- wurtzite boron monophosphide (space group P63mc): AK13 calculated max. energy gap near E_F 1.995 eV, calculated gap between the highest occupied and lowest unoccupied levels 1.995 eV; vs experimental value: BP (F-43m): band gap = 2.0 eV (298 K)